DFT results

| Crystal | Space group | System | Functional | Result | lab value |
|---|---|---|---|---|---|
| Mg1 O3 Si1 | P21/m | - | LDA | static dielectric constant 6 | Mg1 O3 Si1 (phase not stated): static permittivity = 6 (ceramic, at 1 MHz) |
| ordered Al0.5Ga0.5N | R3m | (0001) biaxial strain, ε∥ = +1.6%, ε⊥ = 0 | GGA-PBEsol | energy relative to the unstrained cell 8.401 meV/atom; mean in-plane stress, positive in tension 7.436 GPa | - |